* Si8 Ti3 Zr1 (Amm2), neutral antisite titanium on the silicon sublattice (Ti_Si) (next to 4 Si, 2 Ti and 2 Zr), 36 atoms per supercell: AM05 density of states within about 0.4 eV of the Fermi level 0.393 states/eV per atom
* Al1 Ga2 N3 (I-4m2): r2SCAN mean electronic relative permittivity 5.014, long-wavelength refractive index (mean over directions) 2.239, birefringence (extraordinary less ordinary index) -0.005